Relaxed structures from a DFT study of interstitial Hf at the 30° Shockley partial in Si (Fd-3m)

They can include metastable forms and reference structures, such as a clean host or a free molecule. Learned potentials proposed many of the starting structures, and made any amorphous part.

The defect in the dipole's cell (HfSi576, charge -1, net moment 1 μB), relaxed in r2SCAN:
577
Lattice="20.5541 -18.8822 0.9265 19.5229 18.8822 -0.7957 0 0 15.3992" pbc="T T T"
Si 11.986 6.648 -0.264
Si 11.992 9.027 -0.311
Si 27.568 9.812 -0.262
Si 25.38 6.66 -0.169
Si 25.361 9.011 -0.182
Si 14.227 9.821 -0.207
Si 14.248 12.194 -0.198
Si 16.551 3.531 -0.08
Si 23.224 3.524 -0.058
Si 16.498 5.887 -0.149
Si 23.169 5.877 -0.118
Si 18.723 6.667 -0.12
Si 18.704 9.024 -0.141
Si 20.928 9.805 -0.135
Si 20.937 12.162 -0.111
Si 23.158 12.947 -0.134
Si 16.493 12.961 -0.126
Si 16.548 15.321 -0.064
Si 23.194 15.303 -0.071
Si 21.016 2.738 -0.037
Si 18.794 16.108 -0.029
Si 12.381 -0.416 0.146
Si 18.919 -0.4 0.086
Si 14.552 0.386 0.074
Si 21.125 0.385 0.068
Si 19.051 -2.753 0.188
Si 12.424 -2.784 0.27
Si 25.75 -2.753 0.277
Si 28.089 -6.672 0.42
Si 10.288 -6.042 0.438
Si 10.285 -3.733 0.439
Si 30.326 -5.86 0.531
Si 30.333 -3.48 0.484
Si 8.048 -6.736 0.555
Si 5.878 -2.776 0.669
Si 32.585 -2.693 0.81
Si 5.959 -0.395 0.842
Si 3.798 0.407 0.927
Si 39.539 -0.406 1.045
Si 37.342 0.397 1.08
Si 32.793 -0.335 1.196
Si 4.07 2.762 1.158
Si 6.338 3.526 1.244
Si 6.38 5.89 1.323
Si 33.107 3.602 1.424
Si 33.132 5.94 1.483
Si 8.63 6.643 1.525
Si 10.88 9.83 1.593
Si 9.188 -0.629 1.719
Si 10.954 2.69 1.685
Si 30.894 2.892 1.707
Si 13.137 5.875 1.686
Si 28.673 6.759 1.663
Si 15.355 9.031 1.729
Si 28.675 9.084 1.66
Si 13.177 3.513 1.769
Si 26.525 3.545 1.821
Si 19.838 5.881 1.815
Si 26.491 5.899 1.757
Si 15.366 6.668 1.759
Si 22.056 6.662 1.806
Si 22.035 9.015 1.788
Si 17.588 9.81 1.78
Si 24.251 9.797 1.751
Si 24.251 12.146 1.774
Si 17.605 12.17 1.8
Si 19.836 12.952 1.822
Si 17.677 2.743 1.87
Si 24.33 2.745 1.879
Si 19.894 3.526 1.876
Si 19.887 15.309 1.886
Si 22.114 16.104 1.876
Si 15.598 -0.402 2.047
Si 22.241 -0.405 2.004
Si 28.816 -0.382 1.983
Si 11.248 0.364 2.042
Si 17.802 0.39 2.009
Si 24.431 0.391 1.984
Si 17.971 -16.12 2.09
Si 20.195 -15.323 2.074
Si 20.242 -12.966 2.15
Si 20.175 -3.54 2.124
Si 15.727 -2.756 2.135
Si 22.391 -2.757 2.134
Si 15.82 -12.162 2.203
Si 22.471 -12.182 2.169
Si 15.822 -9.813 2.232
Si 22.488 -9.823 2.202
Si 18.038 -9.03 2.196
Si 18.015 -6.677 2.186
Si 24.709 -6.683 2.234
Si 13.571 -5.907 2.248
Si 20.231 -5.894 2.179
Si 13.529 -3.554 2.198
Si 26.898 -3.533 2.238
Si 24.72 -9.045 2.252
Si 26.94 -5.896 2.315
Si 9.171 -2.889 2.33
Si 29.122 -2.71 2.322
Si 30.878 0.619 2.267
Si 29.203 -9.858 2.412
Si 11.385 -9.063 2.357
Si 11.376 -6.726 2.377
Si 31.453 -6.674 2.48
Si 6.941 -5.96 2.5
Si 6.961 -3.621 2.545
Si 33.697 -5.897 2.65
Si 33.741 -3.528 2.71
Si 7.257 0.36 2.697
Si 36.013 -2.772 2.802
Si 2.732 -0.409 2.841
Si 0.547 0.398 2.879
Si 36.291 -0.417 3.006
Si 34.119 0.376 3.057
Si 7.481 2.701 3.153
Si 34.197 2.754 3.294
Si 32.026 6.712 3.428
Si 9.751 3.427 3.542
Si 9.755 5.818 3.484
Si 11.995 9.019 3.541
Si 29.79 3.719 3.6
Si 29.784 6.028 3.57
Si 11.991 6.641 3.586
Si 14.232 9.809 3.644
Si 27.568 9.832 3.605
Si 14.319 2.734 3.736
Si 27.65 2.766 3.736
Si 16.492 5.886 3.704
Si 23.17 5.886 3.734
Si 18.719 6.667 3.733
Si 25.379 6.681 3.684
Si 18.703 9.025 3.71
Si 25.36 9.03 3.672
Si 20.928 9.808 3.716
Si 14.256 12.176 3.656
Si 20.941 12.166 3.739
Si 16.498 12.95 3.729
Si 23.165 12.95 3.715
Si 21.015 2.743 3.815
Si 16.544 3.528 3.775
Si 23.219 3.533 3.796
Si 16.556 15.308 3.796
Si 23.213 15.308 3.776
Si 18.796 16.103 3.826
Si 18.938 -0.398 3.933
Si 25.516 -0.401 3.933
Si 21.133 0.389 3.918
Si 27.69 0.398 3.876
Si 21.289 -16.118 3.986
Si 16.882 -15.319 4.035
Si 23.528 -15.324 4.018
Si 19.053 -2.752 4.038
Si 14.443 0.384 3.957
Si 16.918 -12.963 4.108
Si 23.581 -12.965 4.096
Si 19.138 -12.176 4.083
Si 19.146 -9.819 4.117
Si 21.37 -9.037 4.124
Si 21.351 -6.68 4.112
Si 16.902 -5.895 4.112
Si 23.576 -5.901 4.143
Si 16.847 -3.543 4.061
Si 23.522 -3.544 4.08
Si 12.418 -2.776 4.129
Si 25.741 -2.748 4.124
Si 12.23 -0.43 4.052
Si 25.822 -12.191 4.165
Si 12.508 -9.838 4.249
Si 25.847 -9.823 4.19
Si 14.713 -9.032 4.167
Si 14.693 -6.683 4.161
Si 28.086 -9.043 4.308
Si 28.093 -6.664 4.264
Si 10.244 -5.914 4.298
Si 10.227 -3.554 4.304
Si 30.34 -3.452 4.304
Si 8.039 -6.711 4.418
Si 30.331 -5.843 4.361
Si 5.919 -2.799 4.515
Si 32.631 -2.737 4.636
Si 6.133 -0.435 4.636
Si 3.924 0.387 4.74
Si 30.926 0.617 4.737
Si 39.535 -0.412 4.921
Si 32.995 -0.403 4.958
Si 37.359 0.395 4.961
Si 4.088 2.751 5
Si 6.35 3.515 5.078
Si 33.138 3.605 5.248
Si 6.388 5.884 5.164
Si 33.143 5.943 5.324
Si 30.936 2.862 5.42
Si 8.634 6.642 5.369
Si 10.877 9.837 5.435
Si 13.128 5.865 5.542
Si 28.686 6.734 5.52
Si 28.683 9.066 5.515
Si 10.925 2.676 5.551
Si 13.161 3.498 5.625
Si 26.534 3.554 5.65
Si 26.492 5.905 5.602
Si 15.36 6.663 5.614
Si 15.352 9.028 5.586
Si 22.032 9.019 5.64
Si 17.587 9.807 5.634
Si 24.247 9.801 5.607
Si 24.245 12.148 5.632
Si 28.979 -0.351 5.728
Si 17.683 2.746 5.72
Si 24.338 2.748 5.725
Si 19.898 3.529 5.73
Si 19.841 5.883 5.666
Si 22.057 6.667 5.658
Si 17.606 12.167 5.656
Si 19.838 12.953 5.674
Si 19.892 15.31 5.739
Si 22.122 16.106 5.722
Si 17.822 0.393 5.84
Si 24.422 0.392 5.84
Si 17.975 -16.119 5.934
Si 20.197 -15.319 5.923
Si 15.629 -0.403 5.858
Si 22.232 -0.403 5.864
Si 20.243 -12.962 6
Si 15.828 -12.158 6.047
Si 22.471 -12.175 6.021
Si 18.04 -9.028 6.047
Si 18.015 -6.676 6.04
Si 20.231 -5.894 6.031
Si 13.535 -3.559 6.047
Si 20.173 -3.539 5.975
Si 15.732 -2.757 5.979
Si 22.388 -2.756 5.984
Si 11.094 0.345 5.993
Si 15.825 -9.81 6.081
Si 22.49 -9.816 6.052
Si 24.724 -9.036 6.103
Si 24.718 -6.672 6.082
Si 13.576 -5.911 6.09
Si 26.919 -3.511 6.077
Si 11.387 -9.069 6.178
Si 11.379 -6.733 6.177
Si 26.952 -5.88 6.159
Si 29.154 -2.685 6.156
Si 29.204 -9.858 6.258
Si 31.447 -6.663 6.323
Si 9.144 -2.876 6.31
Si 6.933 -5.96 6.369
Si 6.943 -3.623 6.432
Si 33.699 -5.916 6.501
Si 33.748 -3.556 6.563
Si 7.096 0.39 6.65
Si 36.01 -2.775 6.654
Si 2.777 -0.406 6.654
Si 0.584 0.395 6.713
Si 36.254 -0.415 6.863
Si 34.084 0.408 6.892
Si 9.145 -0.624 6.965
Si 7.452 2.72 7.024
Si 34.202 2.766 7.133
Si 9.747 5.827 7.338
Si 32.029 6.714 7.267
Si 9.735 3.439 7.398
Si 29.843 3.57 7.407
Si 29.825 5.918 7.393
Si 11.985 6.649 7.436
Si 11.991 9.03 7.39
Si 25.382 6.676 7.533
Si 25.36 9.021 7.52
Si 14.229 9.816 7.501
Si 27.571 9.809 7.456
Si 14.251 12.186 7.521
Si 27.8 0.43 7.636
Si 14.331 2.733 7.583
Si 27.657 2.774 7.56
Si 16.549 3.533 7.624
Si 23.234 3.534 7.647
Si 16.497 5.89 7.555
Si 23.173 5.885 7.584
Si 18.722 6.669 7.583
Si 18.703 9.025 7.564
Si 20.926 9.808 7.569
Si 20.935 12.164 7.594
Si 23.156 12.948 7.571
Si 16.495 12.957 7.582
Si 23.192 15.304 7.634
Si 25.604 -0.394 7.73
Si 21.024 2.742 7.667
Si 16.551 15.317 7.654
Si 18.796 16.108 7.678
Si 21.293 -16.118 7.832
Si 12.38 -0.415 7.848
Si 18.917 -0.398 7.794
Si 14.55 0.386 7.778
Si 21.122 0.387 7.776
Si 16.889 -15.319 7.879
Si 23.533 -15.327 7.859
Si 23.584 -12.967 7.94
Si 19.139 -12.175 7.934
Si 16.843 -3.54 7.913
Si 23.533 -3.537 7.923
Si 19.051 -2.752 7.89
Si 16.92 -12.962 7.955
Si 25.826 -12.197 8.009
Si 19.149 -9.818 7.966
Si 25.848 -9.827 8.037
Si 14.709 -9.036 8.017
Si 21.373 -9.034 7.974
Si 14.684 -6.686 8.013
Si 21.357 -6.677 7.96
Si 16.895 -5.894 7.964
Si 23.583 -5.895 7.99
Si 12.423 -2.783 7.972
Si 25.755 -2.744 7.962
Si 12.496 -9.823 8.096
Si 28.093 -6.663 8.111
Si 10.288 -6.04 8.141
Si 10.284 -3.731 8.14
Si 28.087 -9.044 8.155
Si 30.33 -5.84 8.213
Si 30.333 -3.446 8.15
Si 8.05 -6.737 8.268
Si 5.876 -2.773 8.374
Si 32.627 -2.764 8.482
Si 5.957 -0.393 8.547
Si 3.794 0.408 8.634
Si 33.03 -0.443 8.779
Si 39.544 -0.406 8.763
Si 37.348 0.393 8.814
Si 4.068 2.762 8.86
Si 6.335 3.527 8.944
Si 6.379 5.892 9.023
Si 33.142 3.586 9.094
Si 33.142 5.929 9.159
Si 8.628 6.646 9.224
Si 30.996 0.466 9.252
Si 30.955 2.801 9.299
Si 28.713 6.682 9.337
Si 10.874 9.842 9.289
Si 9.187 -0.627 9.42
Si 10.952 2.691 9.386
Si 13.135 5.878 9.387
Si 26.505 5.898 9.446
Si 15.353 9.034 9.439
Si 28.698 9.031 9.355
Si 28.89 -0.43 9.539
Si 13.175 3.515 9.469
Si 26.575 3.552 9.494
Si 19.841 5.881 9.516
Si 15.365 6.671 9.463
Si 22.059 6.664 9.507
Si 22.035 9.017 9.49
Si 17.586 9.812 9.484
Si 24.252 9.796 9.456
Si 24.252 12.145 9.478
Si 17.602 12.171 9.51
Si 19.833 12.954 9.527
Si 24.487 0.398 9.648
Si 17.681 2.743 9.571
Si 24.373 2.75 9.57
Si 19.898 3.526 9.578
Si 19.884 15.311 9.595
Si 22.111 16.105 9.581
Si 15.598 -0.404 9.75
Si 22.279 -0.4 9.694
Si 11.247 0.365 9.743
Si 17.802 0.39 9.713
Si 17.967 -16.119 9.786
Si 20.192 -15.324 9.773
Si 20.241 -12.967 9.85
Si 20.183 -3.536 9.823
Si 15.727 -2.758 9.836
Si 22.403 -2.753 9.831
Si 15.827 -12.166 9.896
Si 22.471 -12.183 9.869
Si 15.824 -9.816 9.929
Si 22.488 -9.823 9.901
Si 18.04 -9.029 9.894
Si 18.019 -6.676 9.885
Si 24.711 -6.684 9.93
Si 13.572 -5.911 9.947
Si 20.236 -5.891 9.878
Si 13.529 -3.558 9.898
Si 26.9 -3.539 9.922
Si 24.72 -9.045 9.951
Si 26.942 -5.9 10.01
Si 9.17 -2.887 10.031
Si 29.127 -2.73 10.018
Si 29.201 -9.853 10.111
Si 11.39 -9.072 10.051
Si 11.376 -6.733 10.075
Si 31.443 -6.657 10.179
Si 6.941 -5.959 10.205
Si 6.961 -3.62 10.248
Si 33.689 -5.89 10.366
Si 33.723 -3.52 10.441
Si 7.258 0.363 10.398
Si 35.995 -2.761 10.51
Si 2.725 -0.408 10.55
Si 0.539 0.397 10.596
Si 36.227 -0.4 10.73
Si 34.04 0.416 10.763
Si 7.48 2.704 10.853
Si 34.185 2.774 10.997
Si 32.059 6.698 11.117
Si 9.75 3.431 11.241
Si 9.754 5.822 11.183
Si 11.99 9.029 11.24
Si 29.862 3.647 11.304
Si 29.829 5.976 11.277
Si 11.988 6.648 11.285
Si 27.58 9.807 11.291
Si 14.319 2.734 11.434
Si 27.648 2.76 11.423
Si 16.493 5.884 11.404
Si 23.18 5.88 11.429
Si 18.719 6.666 11.431
Si 25.393 6.665 11.381
Si 18.703 9.024 11.411
Si 25.368 9.016 11.37
Si 14.226 9.821 11.351
Si 20.927 9.807 11.417
Si 14.244 12.192 11.372
Si 20.942 12.164 11.44
Si 23.165 12.949 11.417
Si 16.488 12.962 11.434
Si 21.031 2.741 11.509
Si 16.544 3.526 11.474
Si 23.241 3.527 11.486
Si 16.537 15.323 11.505
Si 23.214 15.307 11.477
Si 18.782 16.108 11.53
Si 18.955 -0.399 11.628
Si 25.524 -0.437 11.617
Si 21.159 0.388 11.61
Si 27.696 0.352 11.585
Hf 30.116 1.095 11.573
Si 21.28 -16.117 11.69
Si 16.879 -15.316 11.734
Si 23.521 -15.324 11.719
Si 19.059 -2.753 11.736
Si 14.441 0.383 11.656
Si 16.917 -12.961 11.808
Si 23.577 -12.966 11.797
Si 19.136 -12.175 11.783
Si 19.147 -9.818 11.816
Si 21.371 -9.036 11.823
Si 21.354 -6.679 11.811
Si 16.904 -5.897 11.811
Si 23.581 -5.902 11.841
Si 16.851 -3.544 11.76
Si 23.531 -3.546 11.778
Si 12.417 -2.779 11.828
Si 25.765 -2.78 11.83
Si 12.229 -0.432 11.752
Si 25.819 -12.192 11.865
Si 12.51 -9.848 11.944
Si 25.844 -9.825 11.891
Si 14.715 -9.039 11.866
Si 14.694 -6.688 11.859
Si 28.082 -9.044 12.009
Si 28.085 -6.667 11.966
Si 10.245 -5.92 11.996
Si 10.227 -3.559 12.003
Si 30.316 -3.458 12.013
Si 8.046 -6.729 12.11
Si 30.318 -5.843 12.07
Si 5.918 -2.795 12.214
Si 32.561 -2.67 12.334
Si 6.134 -0.433 12.336
Si 3.927 0.389 12.44
Si 39.496 -0.407 12.63
Si 32.696 -0.289 12.572
Si 37.306 0.398 12.683
Si 4.086 2.753 12.7
Si 6.349 3.517 12.779
Si 6.387 5.885 12.865
Si 33.155 3.626 12.973
Si 33.146 5.958 13.037
Si 8.633 6.644 13.07
Si 10.875 9.841 13.139
Si 10.925 2.677 13.249
Si 13.127 5.867 13.239
Si 28.692 6.699 13.221
Si 28.689 9.042 13.201
Si 13.16 3.499 13.322
Si 26.499 5.874 13.302
Si 15.359 6.663 13.312
Si 15.351 9.027 13.284
Si 22.035 9.013 13.337
Si 17.585 9.808 13.331
Si 24.252 9.793 13.303
Si 24.249 12.141 13.329
Si 17.686 2.743 13.414
Si 24.346 2.74 13.422
Si 30.984 2.916 13.377
Si 19.902 3.526 13.422
Si 26.55 3.52 13.363
Si 19.843 5.88 13.362
Si 22.06 6.66 13.352
Si 17.605 12.168 13.352
Si 19.836 12.953 13.371
Si 19.89 15.311 13.434
Si 22.12 16.106 13.419
Si 17.827 0.39 13.532
Si 24.457 0.39 13.548
Si 17.954 -16.117 13.643
Si 20.181 -15.321 13.627
Si 15.632 -0.405 13.553
Si 22.257 -0.407 13.556
Si 28.923 -0.419 13.598
Si 20.235 -12.964 13.702
Si 22.465 -12.178 13.721
Si 18.042 -9.026 13.747
Si 18.017 -6.674 13.739
Si 20.234 -5.893 13.73
Si 13.535 -3.562 13.745
Si 20.179 -3.538 13.674
Si 15.732 -2.759 13.676
Si 22.396 -2.759 13.684
Si 11.094 0.345 13.691
Si 15.834 -12.153 13.752
Si 15.827 -9.806 13.784
Si 22.487 -9.819 13.752
Si 24.72 -9.04 13.804
Si 24.714 -6.678 13.784
Si 13.576 -5.915 13.788
Si 26.922 -3.528 13.797
Si 11.389 -9.08 13.875
Si 11.379 -6.741 13.874
Si 26.947 -5.892 13.868
Si 29.161 -2.738 13.906
Si 29.203 -9.856 13.959
Si 31.44 -6.659 14.029
Si 9.145 -2.878 14.008
Si 31.017 0.623 14.042
Si 6.935 -5.963 14.057
Si 6.944 -3.626 14.125
Si 33.677 -5.865 14.204
Si 33.701 -3.483 14.267
Si 2.775 -0.406 14.348
Si 7.099 0.391 14.348
Si 35.978 -2.748 14.355
Si 0.58 0.396 14.403
Si 36.136 -0.381 14.571
Si 33.899 0.418 14.619
Si 9.147 -0.625 14.662
Si 7.454 2.721 14.722
Si 34.172 2.772 14.867
Si 9.748 5.827 15.036
Si 32.023 6.721 14.984
Si 9.737 3.439 15.097
Si 29.797 5.984 15.149
Si 29.779 3.658 15.222
Si 14.333 2.733 15.279
Si 27.631 2.758 15.305
Si 27.745 0.404 15.431
Si 21.289 -16.118 15.531
Si 25.563 -0.404 15.488
Si 16.872 -15.322 15.596
Si 23.53 -15.327 15.558
Si 23.582 -12.968 15.64
Si 19.133 -12.176 15.636
Si 16.843 -3.539 15.611
Si 23.528 -3.544 15.629
Si 16.913 -12.965 15.663
Si 25.824 -12.199 15.71
Si 19.147 -9.82 15.668
Si 25.846 -9.83 15.738
Si 14.709 -9.033 15.719
Si 21.37 -9.036 15.675
Si 14.684 -6.684 15.713
Si 21.354 -6.68 15.662
Si 16.895 -5.893 15.663
Si 23.579 -5.901 15.693
Si 12.494 -9.818 15.802
Si 28.085 -9.049 15.859
